DFT results

formula & symmetry & case & functional & remark & total magnetization of the cell [Bohr magnetons] & maximum local spin moment [Bohr magnetons] \\
\hline
potassium gold carbide KAuC2 & P4/mmm & neutral vacancy on the Au sublattice, 32-atom cell & DFT-LDA & doubtful: the moment doesn't fit the electron count, so bands are partly filled on this k-mesh & 0.702 & 0.279 \\